First-principles data

NaO (sodium peroxide) in P6$_3$/mmc, #194, under 1.5 GPa pressure; DFT (PBEsol); lowest optical phonon at the zone centre (negative if imaginary) 108.0 cm⁻¹; mean electronic relative permittivity 2.706; long-wavelength refractive index (mean over directions) 1.645; birefringence (extraordinary less ordinary index) 0.185
As1 N1 Nb3 in Pm$\bar{3}$m, #221; MACE-MPA-0 (machine-learned potential); lowest optical phonon at the zone centre (negative if imaginary) -44.91 cm⁻¹
K6 O2 S1 in P$\bar{3}$1m, #162, under 3 GPa pressure; DFT (PBEsol); lowest optical phonon at the zone centre (negative if imaginary) -52.61 cm⁻¹
In5 Rh1 Sc1 in P4/mmm, #123; PET-OMAD-S (machine-learned potential); lowest optical phonon at the zone centre (negative if imaginary) 73.60 cm⁻¹
ZrSn2Te6 in R-3; HSE06+D3(BJ); lowest optical phonon at the zone centre (negative if imaginary) 17.09 cm⁻¹
Ge1 Pd5 in C2/m, #12, at the lattice parameters of Ni$_5$Ge; DFT (PBEsol); lowest optical phonon at the zone centre (negative if imaginary) 162.1 cm⁻¹
Cl2 Se2 Th1 in C2/m, #12, biaxial ε$_∥$ = +3%, (001) plane; MACE-MPA-0+D3(BJ) (machine-learned potential); lowest optical phonon at the zone centre (negative if imaginary) 48.25 cm⁻¹
P1 Rb1 Sn1 in P3m1, #156; PET-OMat-S (machine-learned potential); lowest optical phonon at the zone centre (negative if imaginary) 66.94 cm⁻¹
Sb1 Te5 in P2/m, #10, biaxial ε$_∥$ = +3%, (001) plane; r2SCAN meta-GGA; lowest optical phonon at the zone centre (negative if imaginary) -60.54 cm⁻¹
D019 WCo3 in P63/mmc, -2% uniaxial strain along [0001]; DFT (PBEsol); lowest optical phonon at the zone centre (negative if imaginary) 109.2 cm⁻¹
Pb1 Ta2 in I4/mmm, #139, (110)-plane biaxial strain: -3.6%, cell clamped out of plane; MACE-MPA-0 (machine-learned potential); lowest optical phonon at the zone centre (negative if imaginary) 134.6 cm⁻¹
Cd3 Pb1 Se4 in Cm, #8; DFT (PBEsol); lowest optical phonon at the zone centre (negative if imaginary) 27.46 cm⁻¹; mean electronic relative permittivity 8.972; long-wavelength refractive index (mean over directions) 2.995
Cd2 Pb4 S3 Se3 in C2/m, #12, +2.25% strain along [010], no Poisson relaxation; r2SCAN meta-GGA; lowest optical phonon at the zone centre (negative if imaginary) -40.39 cm⁻¹
Al1 As3 Ga2 In1 Sb1 in Cm, #8; PET-OMat-S (machine-learned potential); lowest optical phonon at the zone centre (negative if imaginary) 60.61 cm⁻¹
Ge2 Nb1 Ta1 Zr2 in Immm, #71, biaxial ε$_∥$ = +3%, (001) plane; DFT (PBEsol); lowest optical phonon at the zone centre (negative if imaginary) 105.7 cm⁻¹
Cd3 S6 Se2 Zn5 in P3m1, #156; Stillinger-Weber (force field); lowest optical phonon at the zone centre (negative if imaginary) 30.60 cm⁻¹
Nb4 Zr1 in C2/m, #12; HSE06 hybrid DFT; lowest optical phonon at the zone centre (negative if imaginary) -49.73 cm⁻¹
Au2 Hg1 S2 Se2 Si1 in Fmm2, #42; r2SCAN meta-GGA; lowest optical phonon at the zone centre (negative if imaginary) -33.80 cm⁻¹
B1 Cu6 Sn2 in Fm$\bar{3}$m, #225; PET-OMat-S (machine-learned potential); lowest optical phonon at the zone centre (negative if imaginary) 42.78 cm⁻¹
O4 Si1 Sn1 in Pnc2, #30; SevenNet-0+D3(BJ) (machine-learned potential); lowest optical phonon at the zone centre (negative if imaginary) 92.25 cm⁻¹
O5 S1 Sc2 Sr3 in P4/mmm, #123; DFT (PBEsol); lowest optical phonon at the zone centre (negative if imaginary) 17.06 cm⁻¹; mean electronic relative permittivity 4.654; long-wavelength refractive index (mean over directions) 2.157; birefringence (extraordinary less ordinary index) -0.012
monoclinic SiAs in C2/m; HSE06+D3(BJ); lowest optical phonon at the zone centre (negative if imaginary) 70.88 cm⁻¹
alpha-GeTe in R3m, +1.5% shear strain between [0001] and [1-100]; HISS+SOC; lowest optical phonon at the zone centre (negative if imaginary) 120.1 cm⁻¹
Ca1 O2 Sr1 in I4$_1$/amd, #141; DFT (PBEsol); lowest optical phonon at the zone centre (negative if imaginary) 141.2 cm⁻¹; mean lattice thermal conductivity at 300 K 6.357 W/(m K); lattice thermal conductivity across the c axis at 300 K 6.331 W/(m K); lattice thermal conductivity along the c axis at 300 K 6.410 W/(m K); mean lattice thermal conductivity at 300 K with a single isotope of each element 6.373 W/(m K); mean electronic relative permittivity 3.877